DFT (r2SCAN) run on InP (#216), [221] tensile deformation with full transverse and shear relaxation finished: distance between the In-P neighbours that the load stretches most (at 0% tensile strain) = 2.558 Å, distance between the In-P neighbours that the load stretches most (at 1% tensile strain) = 2.568 Å, distance between the In-P neighbours that the load stretches most (at 2.5% tensile strain) = 2.585 Å, distance between the In-P neighbours that the load stretches most (at 5% tensile strain) = 2.615 Å, distance between the In-P neighbours that the load stretches most (at 7.5% tensile strain) = 2.650 Å, distance between the In-P neighbours that the load stretches most (at 10% tensile strain) = 2.689 Å